Computed values

compound  system  method  remark  formation energy of a Si vacancy, E$_f$^vac [eV]
Si self-diffusion along the Σ11 (113)[1-10] symmetric tilt grain boundary in diamond-cubic Si  defect charge state 0  DD-PBE0  not checked against measurements; not relaxed in its magnetic state  3.17